Computed values

- dissociation of adsorbed NO into adsorbed N and O on Ru(0001): harmonic transition-state theory on RPBE//rev-vdW-DF2 log10 of the forward rate constant in s⁻¹ (200 °C) 1.6, log10 of the forward rate constant in s⁻¹ (300 °C) 3.6, log10 of the forward rate constant in s⁻¹ (400 °C) 4.9, log10 of the backward rate constant in s⁻¹ (300 °C, per site at unit coverages) -13.7